DFT-r2SCAN gives tungsten disilicide (I4/mmm, no. 139) (C11b structure, in biaxial tension in (001), equal strains in the plane, free along its normal) (remark: past the first instability in r2SCAN) a d(Si–Si) of the most stretched bond at a biaxial strain of 12% of 2.864 Å. RPBE//r2SCAN+rVV10 predicts that the reaction Pt(MeCp)Me3 → Pt(MeCp)Me2* + Me* (dissociative adsorption) on bare Ru(0001) (1.01 nm² cell) (remark: r2SCAN+rVV10 missed its lab check on barriers; a barrierless path may exist; a higher saddle may lie on the way; a lower path may exist; the path was followed in a higher electronic state) has a surface reaction barrier from the adsorbed reactant, E_act of 0.43 eV. r2SCAN + transition-state theory with a kT/h prefactor predicts that a Si dangling bond (backed by three Si, a centre of the Pb family) near the interface of SiO2 on Si(110) (0.9 Å into the Si from interface 1, total charge 0, reaction: Si• + H2S → Si-SH + H) (remark: one path at one site in one model; the bonds that change differ from those named; the released atom ends up bonded, not free; the products have a lower arrangement; not checked against measurements) has a log10 of the reverse-reaction rate per second with zero-point vibrational energy correction, 125 °C of 7.1 and a log10 of the reverse-reaction rate per second with zero-point vibrational energy correction, 400 °C of 9.7. PBEsol ΔSCF on r2SCAN+rVV10 geometries gives a surface O atom (bonded to H and 3 Mg, and to Ga of the adsorbate; donating 2 H bonds to O; 0.3 Å above the adsorbate-free surface's top heavy atom) beside intact adsorbed GaMe3 on hydroxyl-terminated MgO(111) with 13.1 bridging OH groups per square nanometer (coverage 1.09 per nm²) (remark: its lab check passed, but had no case like this) an O 1s BE (vs. E_vac of the adsorbate-free surface, one-point calibration to experiment) of 534.43 eV and an O 1s binding energy shift relative to the substrate peak of 2.07 eV. transition-state theory on r2SCAN+rVV10 gives an Al self-adatom on Al(111) with 25 at.% Ti in the outermost layer (remark: not checked against measurements; the added element's arrangement is assumed; only a scale, as the barrier is under 3 kT) a site-to-site jump frequency per path along the easiest direction at 25 °C of 2.1e+11 s⁻¹, a site-to-site jump frequency per path along the easiest direction at 100 °C of 3.6e+11 s⁻¹, a site-to-site jump frequency per path along the easiest direction at 250 °C of 6.5e+11 s⁻¹ and a site-to-site jump frequency per path along the easiest direction at 400 °C of 9.1e+11 s⁻¹. DFT-HSE06 predicts that a defect pair of a Si-for-La substitution and an O self-interstitial in hexagonal lanthana (charge +2, spin 1/2, about Cs symmetry, nucleus: O with 1 O at 1.32 Å and 5 La at 2.58 to 3.20 Å, 1.32 Å from the atom with the most spin) has a ¹⁷O A-tensor eigenvalue of smallest magnitude of 29.5 MHz, an oxygen-17 hyperfine interaction tensor eigenvalue with the middle absolute value of 33.5 MHz, a ¹⁷O principal hyperfine coupling constant (largest in magnitude) of -161 MHz and a core-polarisation term of the isotropic ¹⁷O HFCC of 51.8 MHz. DLPNO-CCSD(T)/CBS//B3LYP-D4 plus ωB97M-V/SMD solvation gives Si–N bond cleavage in SiF3-N(CH3)SiH3 (a cluster model of SiCN) by OH⁻ in aqueous solution (3 further explicit waters, etchant at 1 mol/L, an alternative to the lowest path found, associative path) (remark: this method missed its lab check; ωB97M-V's Si-N barriers are far below those from measured etch rates) a Δ‡G at 25 °C (greatest increase from the reactants or any preceding local minimum) of 53.7 kJ mol⁻¹. harmonic transition-state theory on r2SCAN+rVV10//rev-vdW-DF2 predicts that the reaction Rh(MeCp)(chd)* + O* → Rh(MeCp)* + cyclo[CH(O)CHCH2CH2CHCH]* on Rh(211) precovered with 7.9 O per nm² (1.78 nm² cell, chd: 1,3-cyclohexadiene) (remark: the same calculation in rev-vdW-DF2 missed its lab check on clean surfaces' barriers; the layer rearranges into a higher form than its reference, and a lower one may exist; an adsorbate's ring lies on the surface, and has nearly left its metal; the energy of spin polarization is rev-vdW-DF2's; the barrier may be too low, as DFT didn't follow the whole path; an earlier saddle may be higher; the slab's lower magnetic state isn't used; may be too fast, as any rise to the separated fragments isn't counted) has a log10(kf/s⁻¹) at 200 °C, per site at unit coverages of 0.6, a log10(kf/s⁻¹) at 300 °C, per site at unit coverages of 2.7 and a log10(kf/s⁻¹) at 400 °C, per site at unit coverages of 4.2.